First-principles data

Task: estimate the rev-vdW-DF2 result for Nb8Mn (I4/mmm).
Answer: density of states within about 0.2 eV of the Fermi level 1.186 states/eV per atom

Q: What does DFT-LDA give for Al2 Ga1 Ta1 (I4/mmm)?
A: The density of states within about 0.2 eV of the Fermi level is 0.137 states/eV per atom.

Q: What does GGA-PBEsol give for Ba4ZnAl (P4/mmm) (remark: doubtful)?
A: The density of states within about 0.2 eV of the Fermi level is 0.820 states/eV per atom.

Task: estimate the optB86b-vdW result for Bi1 Cu2 Tl1 (Pmmn).
Answer: density of states within about 0.2 eV of the Fermi level 0.373 states/eV per atom

Task: estimate the r2SCAN+SOC result for Ta1 V5 (P-3m1).
Answer: density of states within about 0.2 eV of the Fermi level 1.544 states/eV per atom

Task: estimate the HISS result for Ga1 Sc1 Zr1 (P4/nmm).
Answer: density of states within about 0.2 eV of the Fermi level 0.604 states/eV per atom

Task: estimate the v2-sregTM result for Cu1 Ir1 Ti1 (Cmcm) (P = 5 GPa).
Answer: density of states within about 0.2 eV of the Fermi level 0.360 states/eV per atom

Task: estimate the GGA-PBEsol result for Al2 Co3 Cu1 (P4mm) ((001) plane strained biaxially by +3%, remaining dimensions unchanged).
Answer: density of states within about 0.2 eV of the Fermi level 0.732 states/eV per atom, spin polarisation near the Fermi level -32.06 %, largest spin moment on one atom 1.465 μB, energy relative to the unstrained cell 22.97 meV/atom and mean in-plane stress, positive in tension 10.01 GPa